Calculated properties

4-layer stack of MoSi2N4 in AbBcBbA CaAbAaC AbBcBbA BcCaCcB stacking, sites lettered from the bottom, anions in capitals by rev-vdW-DF2 (remark: not checked against measurements) → interlayer spacing between layers 1 and 2 from the bottom (nearest atomic planes) 2.992 Å, interlayer spacing between layers 2 and 3 from the bottom (nearest atomic planes) 2.990 Å, interlayer spacing between layers 3 and 4 from the bottom (nearest atomic planes) 2.993 Å